Simulation summary

Ba$_2$ZrTiS$_6$ in Pc, no. 7 was studied in an optimally tuned hybrid (PBE-based, with a spin-orbit correction), where its min. direct gap minus E$_g$ (optimally tuned hybrid DFT) equals 0.00 eV. RbZnHTe in P2$_1$/m, no. 11 was studied in an optimally tuned hybrid (PBE-based, with a spin-orbit correction), where its min. direct gap minus E$_g$ (optimally tuned hybrid DFT) equals 0.00 eV. needle-like SrHfSe3 in Pnma was studied in an optimally tuned hybrid (PBE-based, with a spin-orbit correction), where its min. direct gap minus E$_g$ (optimally tuned hybrid DFT) equals 0.00 eV. BaPdS2 in I41/amd was studied in an optimally tuned hybrid (PBE-based, with a spin-orbit correction), where its min. direct gap minus E$_g$ (optimally tuned hybrid DFT) equals 0.21 eV. Within an optimally tuned hybrid (PBE-based, with a spin-orbit correction), CsGaSe$_2$-mC64 in C2/c, no. 15 is found to have a min. direct gap minus E$_g$ (optimally tuned hybrid DFT) of 0.00 eV. K$_{12}$(AsO$_5$)(AsO$_4$)$_3$ in P1, no. 1 was studied in an optimally tuned hybrid (PBE-based, with a spin-orbit correction), where its min. direct gap minus E$_g$ (optimally tuned hybrid DFT) equals 0.00 eV. ZnHfN$_2$ in P3m1, no. 156 was studied in an optimally tuned hybrid (PBE-based, with a spin-orbit correction), where its min. direct gap minus E$_g$ (optimally tuned hybrid DFT) equals 0.33 eV. K$_{15}$In$_7$Ir$_8$O$_{30}$ in P-1, no. 2 was studied in an optimally tuned hybrid (PBE-based, with a spin-orbit correction), where its min. direct gap minus E$_g$ (optimally tuned hybrid DFT) equals 0.05 eV. NaMg$_2$GaTe$_4$ in Pmn2$_1$, no. 31 was studied in an optimally tuned hybrid (PBE-based, with a spin-orbit correction), where its min. direct gap minus E$_g$ (optimally tuned hybrid DFT) equals 0.12 eV. Within an optimally tuned hybrid (PBE-based, with a spin-orbit correction), Be2SnSiP4 in Pmn21 is found to have a min. direct gap minus E$_g$ (optimally tuned hybrid DFT) of 0.53 eV. CrVO4-type indium(III) phosphate was studied in an optimally tuned hybrid (PBE-based, with a spin-orbit correction), where its min. direct gap minus E$_g$ (optimally tuned hybrid DFT) equals 0.32 eV. TaO(AsO$_4$) in Cmc2$_1$, no. 36 was studied in an optimally tuned hybrid (PBE-based, with a spin-orbit correction), where its min. direct gap minus E$_g$ (optimally tuned hybrid DFT) equals 0.00 eV. TmHO in Pnma was studied in an optimally tuned hybrid (PBE-based) (remark: 4f levels left out), where its min. direct gap minus E$_g$ (optimally tuned hybrid DFT) equals 0.72 eV, its tuned fraction of short-range exact exchange equals 37.9 % and its spread Ω of the Wannier function used in the optimal tuning equals 1.59 Å². GeSi$_2$Te$_4$SeS in I2$_1$2$_1$2$_1$, no. 24 was studied in an optimally tuned hybrid (PBE-based, with a spin-orbit correction), where its min. direct gap minus E$_g$ (optimally tuned hybrid DFT) equals 0.09 eV. BaThAs2 in P63/mmc was studied in an optimally tuned hybrid (PBE-based, with a spin-orbit correction), where its min. direct gap minus E$_g$ (optimally tuned hybrid DFT) equals 0.04 eV. Within an optimally tuned hybrid (PBE-based, with a spin-orbit correction), Rb$_2$HfO$_2$(O$_2$) in C2/c, no. 15 is found to have a min. direct gap minus E$_g$ (optimally tuned hybrid DFT) of 0.03 eV. vanadyl arsenate in P2$_1$/c, no. 14 was studied in an optimally tuned hybrid (PBE-based, with a spin-orbit correction), where its min. direct gap minus E$_g$ (optimally tuned hybrid DFT) equals 0.03 eV. Within an optimally tuned hybrid (PBE-based, with a spin-orbit correction), Al3AsP2 in Cmc21 is found to have a min. direct gap minus E$_g$ (optimally tuned hybrid DFT) of 0.31 eV. α-lithia was studied in an optimally tuned hybrid (PBE-based), where its min. direct gap minus E$_g$ (optimally tuned hybrid DFT) equals 0.54 eV, its tuned fraction of short-range exact exchange equals 34.8 % and its spread Ω of the Wannier function used in the optimal tuning equals 0.93 Å². Hg2Nb2O7 in Fd-3m was studied in an optimally tuned hybrid (PBE-based, with a spin-orbit correction), where its min. direct gap minus E$_g$ (optimally tuned hybrid DFT) equals 0.58 eV. Within an optimally tuned hybrid (PBE-based, with a spin-orbit correction), KTaO3 in Pm-3m is found to have a min. direct gap minus E$_g$ (optimally tuned hybrid DFT) of 0.56 eV. Within an optimally tuned hybrid (PBE-based, with a spin-orbit correction), Bi$_2$O$_2$(C$_4$O$_4$) in C2/m, no. 12 is found to have a min. direct gap minus E$_g$ (optimally tuned hybrid DFT) of 0.26 eV. Within an optimally tuned hybrid (PBE-based, with a spin-orbit correction), CsSi$_3$BP$_4$ in P2$_1$/m, no. 11 is found to have a min. direct gap minus E$_g$ (optimally tuned hybrid DFT) of 0.06 eV. Within an optimally tuned hybrid (PBE-based, with a spin-orbit correction), Be2SnGeP4 in P2221 is found to have a min. direct gap minus E$_g$ (optimally tuned hybrid DFT) of 0.03 eV.